Formula; Symmetry; Functional; Remark; Result
cubic Ni7Cu; Fm-3m, cubic; PBEsol; without LO-TO splitting; highest-frequency Γ mode without LO–TO splitting 314 1/cm
tetragonal Sc2HfGa5; I4mm, tetragonal; vdW-DF3-opt1; doubtful: it includes the strain energy of another functional's geometry; heat of formation -0.55 eV per atom
hexagonal InAl3Te4; P63mc, hexagonal; r2SCAN+D3(BJ); -; "a 4.131 Å; unit-cell parameter c 35.02 Å; density ρ 4.532 g/cm3; mean nearest-neighbour distance 2.659 Å"
Zr2WMo; P4mm; r2SCAN-L; doubtful; mean magnitude of the group velocity on the Fermi surface 3.497 10⁵ m/s